- cubic GaAs, H interstitial defect, charge +1, atom: As with 1 H at 1.53 Å and 3 Ga at 2.47 Å, 1.5 Å from the defect: HSE06 ΔSCF on r²SCAN geometries (remark: such values missed their lab check; one k-point can split like atoms by about 0.3 eV) ΔE<sub>B</sub>(As 3d) relative to the perfect crystal 0.94 eV